Computed values

| crystal | space group | theory | result |
|---|---|---|---|
| tetragonal AlAu6Ca | P4/mmm, #123 | r2SCAN meta-GGA | Ca 3d partial density of states at the Fermi level per eV per Ca atom 0.35; Au 5d partial density of states at the Fermi level per eV per Au atom 0.10; Al 3p partial density of states at the Fermi level per eV per Al atom 0.56 |
| tetragonal Rh2Ni9Co | P4/mmm, #123 | r2SCAN meta-GGA | Co 3d partial density of states at the Fermi level per eV per Co atom 0.80; Ni 3d partial density of states at the Fermi level per eV per Ni atom 0.94; Rh 4d partial density of states at the Fermi level per eV per Rh atom 0.91 |
| monoclinic Ru3La2B5 | C2, #5 | r2SCAN meta-GGA | La 5d partial density of states at the Fermi level per eV per La atom 0.61; La 4f partial density of states at the Fermi level per eV per La atom 0.078; Ru 4d partial density of states at the Fermi level per eV per Ru atom 0.60; B 2p partial density of states at the Fermi level per eV per B atom 0.19 |
| monoclinic ordered Y3CSe0.5S1.5 | C2/m, #12 | r2SCAN meta-GGA | Y 4d partial density of states at the Fermi level per eV per Y atom 0.46; C 2p partial density of states at the Fermi level per eV per C atom 0.067; Se 4p partial density of states at the Fermi level per eV per Se atom 0.066; S 3p partial density of states at the Fermi level per eV per S atom 0.046 |
| trigonal Zn6CuZr2 | P-3m1, #164 | r2SCAN meta-GGA | Zr 4d partial density of states at the Fermi level per eV per Zr atom 1.20; Cu 3d partial density of states at the Fermi level per eV per Cu atom 0.15; Zn 3d partial density of states at the Fermi level per eV per Zn atom 0.012 |
| hexagonal Y11La | P6/mmm, #191 | r2SCAN meta-GGA | La 5d partial density of states at the Fermi level per eV per La atom 0.92; La 4f partial density of states at the Fermi level per eV per La atom 0.13; Y 4d partial density of states at the Fermi level per eV per Y atom 0.95 |
| rhombohedral Cu2Ni7Sc3 | R-3m, #166 | r2SCAN meta-GGA | Sc 3d partial density of states at the Fermi level per eV per Sc atom 0.50; Ni 3d partial density of states at the Fermi level per eV per Ni atom 0.70; Cu 3d partial density of states at the Fermi level per eV per Cu atom 0.11 |
| pyrite-type AuSb2 | - | r2SCAN meta-GGA | Au 5d partial density of states at the Fermi level per eV per Au atom 0.16; Sb 5s partial density of states at the Fermi level per eV per Sb atom 0.066; Sb 5p partial density of states at the Fermi level per eV per Sb atom 0.45 |
| monoclinic Sn3GaCa3 | C2/m, #12 | r2SCAN meta-GGA | Ca 3d partial density of states at the Fermi level per eV per Ca atom 0.32; Ga 4s partial density of states at the Fermi level per eV per Ga atom 0.12; Ga 4p partial density of states at the Fermi level per eV per Ga atom 0.25; Sn 5s partial density of states at the Fermi level per eV per Sn atom 0.031; Sn 5p partial density of states at the Fermi level per eV per Sn atom 0.29 |
| monoclinic Au2Pd2Nb | C2/m, #12 | r2SCAN meta-GGA | Nb 4d partial density of states at the Fermi level per eV per Nb atom 0.93; Pd 4d partial density of states at the Fermi level per eV per Pd atom 0.20; Au 5d partial density of states at the Fermi level per eV per Au atom 0.080 |
| rhombohedral PtLa2Te | R-3m, #166 | r²SCAN+rVV10 | La 5d partial density of states at the Fermi level per eV per La atom 0.52; La 4f partial density of states at the Fermi level per eV per La atom 0.061; Pt 5d partial density of states at the Fermi level per eV per Pt atom 0.033; Te 5s partial density of states at the Fermi level per eV per Te atom 0.010; Te 5p partial density of states at the Fermi level per eV per Te atom 0.078 |
| tetragonal Al6CuCa | P4/mmm, #123 | r2SCAN meta-GGA | Ca 3d partial density of states at the Fermi level per eV per Ca atom 0.15; Cu 3d partial density of states at the Fermi level per eV per Cu atom 0.031; Al 3p partial density of states at the Fermi level per eV per Al atom 0.16 |
| monoclinic MnV5 | C2/m, #12 | r2SCAN meta-GGA | V 3d partial density of states at the Fermi level per eV per V atom 0.93; Mn 3d partial density of states at the Fermi level per eV per Mn atom 0.60 |
| tetragonal Pd7As2Te | I4/mmm, #139 | r2SCAN meta-GGA | Pd 4d partial density of states at the Fermi level per eV per Pd atom 0.36; As 4s partial density of states at the Fermi level per eV per As atom 0.057; As 4p partial density of states at the Fermi level per eV per As atom 0.48; Te 5s partial density of states at the Fermi level per eV per Te atom 0.056; Te 5p partial density of states at the Fermi level per eV per Te atom 0.55 |
| cubic BiPdSb | F-43m, #216 | r²SCAN+rVV10 | Pd 4d partial density of states at the Fermi level per eV per Pd atom 0.15; Bi 6s partial density of states at the Fermi level per eV per Bi atom 0.025; Bi 6p partial density of states at the Fermi level per eV per Bi atom 0.31; Sb 5s partial density of states at the Fermi level per eV per Sb atom 0.098; Sb 5p partial density of states at the Fermi level per eV per Sb atom 0.19 |
| La3Ni2Si7 | Cmmm | r2SCAN meta-GGA | La 5d partial density of states at the Fermi level per eV per La atom 0.29; La 4f partial density of states at the Fermi level per eV per La atom 0.090; Ni 3d partial density of states at the Fermi level per eV per Ni atom 0.28; Si 3p partial density of states at the Fermi level per eV per Si atom 0.23 |
| monoclinic ordered V3W0.5Mo1.5 | P2_1/m, #11 | r2SCAN meta-GGA | V 3d partial density of states at the Fermi level per eV per V atom 0.87; W 5d partial density of states at the Fermi level per eV per W atom 0.47; Mo 4d partial density of states at the Fermi level per eV per Mo atom 0.47 |
| orthorhombic CuPdMg3 | Cmcm, #63 | r2SCAN meta-GGA | Pd 4d partial density of states at the Fermi level per eV per Pd atom 0.13; Cu 3d partial density of states at the Fermi level per eV per Cu atom 0.058 |
| LaPdAl5 | P4/mmm | r2SCAN meta-GGA | La 5d partial density of states at the Fermi level per eV per La atom 0.43; La 4f partial density of states at the Fermi level per eV per La atom 0.15; Pd 4d partial density of states at the Fermi level per eV per Pd atom 0.15; Al 3p partial density of states at the Fermi level per eV per Al atom 0.26 |
| tetragonal Ga3Zn4Sr | P4/mmm, #123 | r2SCAN meta-GGA | Sr 4d partial density of states at the Fermi level per eV per Sr atom 0.40; Zn 3d partial density of states at the Fermi level per eV per Zn atom 0.013; Ga 4s partial density of states at the Fermi level per eV per Ga atom 0.035; Ga 4p partial density of states at the Fermi level per eV per Ga atom 0.50 |
| orthorhombic Ru2BaC2 | Fddd, #70 | r2SCAN meta-GGA | Ba 5d partial density of states at the Fermi level per eV per Ba atom 0.17; Ru 4d partial density of states at the Fermi level per eV per Ru atom 0.31; C 2p partial density of states at the Fermi level per eV per C atom 0.12 |
| tetragonal In3Ti4Zr | P4/mmm, #123 | r2SCAN meta-GGA | Zr 4d partial density of states at the Fermi level per eV per Zr atom 1.14; Ti 3d partial density of states at the Fermi level per eV per Ti atom 0.89; In 5s partial density of states at the Fermi level per eV per In atom 0.019; In 5p partial density of states at the Fermi level per eV per In atom 0.18 |
| rhombohedral U3ScRb4S8 | R-3m, #166 | r²SCAN+rVV10 | Sc 3d partial density of states at the Fermi level per eV per Sc atom 0.34; U 6d partial density of states at the Fermi level per eV per U atom 0.21; U 5f partial density of states at the Fermi level per eV per U atom 0.45; S 3p partial density of states at the Fermi level per eV per S atom 0.038 |
| monoclinic Pd4Ba3Ge2 | C2/m, #12 | r2SCAN meta-GGA | Ba 5d partial density of states at the Fermi level per eV per Ba atom 0.51; Pd 4d partial density of states at the Fermi level per eV per Pd atom 0.34; Ge 4s partial density of states at the Fermi level per eV per Ge atom 0.042; Ge 4p partial density of states at the Fermi level per eV per Ge atom 0.93 |